B3LYP-D4/C-PCM with no outer waters gives [ZrF6]2- in aqueous media (octahedral coordination, spin singlet) a highest harmonic wavenumber of 545 cm-1.
B3LYP-D4/C-PCM with no outer waters predicts that NbO(C2H4NO2)(OH)3⁻ (aq) (distorted octahedral, singlet, ligand bound by 1 amine N and 1 carboxyl O; ligand, in any protonation state: glycinate) has a highest harmonic wavenumber of 3812 cm-1.
B3LYP-D4/C-PCM with no outer waters gives aqueous [MoO(H2O)5]²⁺ (distorted octahedral, singlet) a highest harmonic wavenumber of 3824 cm-1.
B3LYP-D4/C-PCM with no outer waters predicts that aqueous-phase C3H7NO3 (singlet, protonated at alcohol O and amine N; ligand, in any protonation state: L-serinate) has a highest harmonic wavenumber of 3775 cm-1.
B3LYP-D4/C-PCM with no outer waters predicts that the aqueous [Cu(H2PO4)(H2O)3] complex (roughly tetrahedral, singlet, ligand bound by 1 phosphoryl O, protonated at phosphoryl O ×2; ligand, in any protonation state: phosphate) has a highest harmonic wavenumber of 3821 cm-1.
B3LYP-D4/C-PCM with no outer waters gives aqueous [Cu(C4H4O6)(H2O)3] (octahedral, doublet, ligand bound by 1 alcohol OH and 2 carboxyl O, protonated at alcohol O and coordinated alcohol O; ligand, in any protonation state: L-tartrate) a highest harmonic wavenumber of 3844 cm-1.
B3LYP-D4/C-PCM with no outer waters predicts that aqueous [GeCl(OH)3] (tetrahedral, singlet) has a highest harmonic wavenumber of 3760 cm-1.
B3LYP-D4/C-PCM with no outer waters gives Ga(C6H5O3)(H2O)4²⁺ (aq) (octahedral, singlet, ligand bound by 1 carbonyl O and 1 phenolic O; ligand, in any protonation state: maltolate) a highest harmonic wavenumber of 3794 cm-1.
B3LYP-D4/C-PCM with no outer waters gives [Co(C6H5O)(H2O)5]+ (solvent: water) (octahedral, quartet, ligand bound by 1 phenolic O; ligand, in any protonation state: phenolate) a highest harmonic wavenumber of 3831 cm-1.
B3LYP-D4/C-PCM with no outer waters gives the aqueous [Cu(NCS)(H2O)3] complex (distorted tetrahedral, singlet, ligand bound by 1 N; ligand, in any protonation state: thiocyanate) a highest harmonic wavenumber of 3839 cm-1.
B3LYP-D4/C-PCM with no outer waters predicts that [MoO2F4]2- in aqueous media (octahedral coordination, spin singlet) has a highest harmonic wavenumber of 944 cm-1.
B3LYP-D4/C-PCM with no outer waters gives [In(C8H5O4)(OH)(H2O)4]+ (solvent: water) (octahedral, singlet, ligand bound by 1 carboxyl O, protonated at carboxyl O; ligand, in any protonation state: phthalate) a highest harmonic wavenumber of 3806 cm-1.
B3LYP-D4/C-PCM with no outer waters gives [Zn(CHO2)(H2O)5]+ (solvent: water) (octahedral, singlet, ligand bound by 1 carboxyl O; ligand, in any protonation state: formate) a highest harmonic wavenumber of 3828 cm-1.
B3LYP-D4/C-PCM with no outer waters gives [Ru(C4H3O4)(OH)(H2O)4]+ (solvent: water) (octahedral, doublet, ligand bound by 1 carboxyl O, protonated at carboxyl O; ligand, in any protonation state: maleate) a highest harmonic wavenumber of 3790 cm-1.
B3LYP-D4/C-PCM with no outer waters predicts that the aqueous [Ag(NH2OH)(OH)] complex (linear, singlet, ligand bound by 1 amine N, protonated at O on N; ligand, in any protonation state: hydroxylamine) has a highest harmonic wavenumber of 3798 cm-1.
B3LYP-D4/C-PCM with no outer waters predicts that [NbOF4(OH)]2- in aqueous media (octahedral coordination, spin singlet) has a highest harmonic wavenumber of 3794 cm-1.